First-principles data

2H-AgCoO2 (P63/mmc), (10-10) surface; r2SCAN+rVV10; semilocal ionisation energy: 5.42 eV; semilocal electron affinity: 4.33 eV
Si: the Si(001) surface with 1 Al and 3 H added, structure 387e13; PBEsol; energy from the start: -0.98 eV